Simulation summary

compound  space group  method  result
intermetallic Zr₂Ir  I4/mcm, tetragonal  DFT (r2SCAN)  plasma energy ħω_p 3.32 eV; root mean square (RMS) electron velocity on the Fermi surface 2.99 ×10⁵ m/s; product of electrical resistivity ρ and carrier mean free path λ 15.0 ×10⁻¹⁶ Ω m²; minimum plasma frequency 3.25 eV; plasma frequency along the direction where it is highest 3.45 eV; resistivity × MFP along the best axis 13.6 ×10⁻¹⁶ Ω m²
RuZn2Si  P63/mmc  DFT (r2SCAN)  Ru 4d PDOS per atom integrated over occupied states 7.9; DOS-weighted average of E − EF over occupied Ru 4d states -2.65 eV; Zn 3d PDOS per atom integrated over occupied states 10; DOS-weighted average of E − EF over occupied Zn 3d states -7.24 eV; Si 3p PDOS per atom integrated over occupied states 3.0; DOS-weighted average of E − EF over occupied Si 3p states -3.90 eV